[PBE+D3] Ca, (110)-oriented slab, about 14 Å thick, with Sr for the outermost Ca: computed bandgap = 0.00 eV
[rev-vdW-DF2] MoSeTe (P-3m1), P substituting for Te, under +1.2% of biaxial strain in the (0001) plane (on the ordered crystal's own axes), 1 in 8: unit-cell parameter a = 3.459 angstrom, cell length c = 13.19 angstrom, avg. dopant–NN distance (3 neighbors) = 2.429 angstrom, change in average atomic volume = -2.133 %
[PBE+D3(BJ)] HfNCl (R-3m), V_{Hf}×, under +1.6% of biaxial strain in the (0001) plane (on the ordered crystal's own axes), 24-atom cell: total magnetic moment per cell = 2 μ_B, largest atomic spin magnetic moment = 0.416 μ_B
[r2SCAN meta-GGA] niobium vanadium silicide (Nb₂VSi₆) (C222), (001) facet, 13.0 Å film: vacuum work function = 3.83 eV
[GGA-PBEsol] Bi₂Sb₄Se₆Te₃, 2D form: ionization potential = 5.44 eV
[GGA-PBE] SbPbAsO6 (P312): electron band mass = 0.37 m₀
[MACE-MPA-0 (machine-learned potential)] InBP₂ (R3m) (remark: without LO-TO splitting): highest-frequency Γ mode without LO–TO splitting = 595 cm⁻¹
[GGA-PBEsol] Ge₅SiN₈ (I-4), V_{N}× (next to 3 Ge), 28-atom cell, from the pure elements: defect formation enthalpy ΔHf = 2.54 eV
[HSE06@PBE] bismuth telluride (Bi₂Te₃) (R-3m), 2D form, 2 layers: CBM depth below vacuum = 4.24 eV [expt.: Bi2Te3 (R-3m): electron affinity = 5.2 eV]
[GGA-PBEsol] MgZn2 (Cmcm): average DOS within approximately ±0.4 eV of the Fermi level = 0.283 states/eV per atom, direction-averaged ωp = 7.636 eV, direction-averaged ρλ = 10.22 10⁻¹⁶ Ω m²
[SevenNet-0 (machine-learned potential)] Mg2CdZnO4 (R-3m), (11-20) surface, 4.6 Å film: surface energy = 1.68 J m⁻²
[r2SCAN meta-GGA] lithium vanadium aluminum oxide (Li₂VAlO₄), (100)-oriented slab, about 10 Å thick (on the ordered crystal's own axes): total magnetic moment per atom = 0.25 μB per atom
[HSE06@PBE] indium gallium oxide (InGa₃O₆) (Cm), V_{O}× (site 1 of 6), 30-atom cell: computed largest energy gap near the Fermi level = 2.917 eV, computed energy of the lowest unoccupied state relative to the highest occupied state = 2.917 eV [expt.: (In0.25Ga0.75)2O3 (alloy): band gap = 4.55 eV (PLD film)]
[DFT-LDA] cobalt nickel silicide (CoNi₂Si₆) (Immm), (100) facet, 5.7 Å film (remark: doubtful): average DOS within approximately ±0.2 eV of the Fermi level = 0.496 states/eV per atom
[EAM (force field)] Fe3Co (Immm), (010) surface, 7.9 Å film: surface energy = 1.61 J m⁻²
[r2SCAN meta-GGA] B2 ScAg (Pm-3m): average DOS within approximately ±0.4 eV of the Fermi level = 0.824 states/eV per atom